Compound, Symmetry, System, Method, Remark, Isotropic ⁷⁵As hyperfine coupling a [MHz], Axial ⁷⁵As hyperfine coupling b (A∥ = a + 2b) [MHz]
zinc-blende GaAs, F-43m, "Pt on Ga's site, charge +1, spin 1, about Cs symmetry, nucleus: As with 1 Pt at 2.44 Å and 3 Ga at 2.47 to 2.48 Å, 2.44 Å from the atom with the most spin", HSE06, the ground state is unsure; sensitive to the k-mesh; the isotropic part lacks core polarization; in a test radical the isotropic part was over 25% off the all-electron value, 105, 37.2